DFT results

At the HSE06 hybrid DFT level, a Si vacancy in beta-silicon nitride (total magnetic moment 2 μB for q = 0 and 1 μB for q = -1) (remark: such energies were too low in their lab check) shows an Eem for electron capture at q = 0 (vertical, if radiative) of 3.73 eV, a Franck-Condon photoionization energy for electron release from charge -1 of 5.35 eV, a vertical transition energy for radiative hole capture, initial charge state -1 of 0.42 eV and an E_abs for hole photoemission to the valence band from q = 0 (vertical) of 2.04 eV.